formula	symmetry	theory	remark	highest optical phonon frequency at Γ [cm⁻¹]
ScNb5	Cmmm	PET-MAD-S 1.6 (machine-learned potential)	without LO-TO splitting	224